Compound; Space group; System; Theory; Remark; Result
B2PAs; I-42d; (110) surface, 9.8 Å film; PBEsol+D3(BJ); -; ionization potential 5.24 eV
ZrAlMoN₃ (110) surface; I4mm, #107; 8.6 Å thick film; r²SCAN; doubtful; density of states within about 0.2 eV of the Fermi level 0.303 states/eV per atom
KAuCl₂ (11-20) surface; P6₃/mmc, #194; 9.9 Å thick film; r²SCAN; -; calculated smallest direct gap 3.911 eV
Pd₅Sn; Cmmm, #65; -; r²SCAN; -; "lattice constant a 4.063 Å; lattice constant b 11.42 Å; lattice constant c 4.042 Å"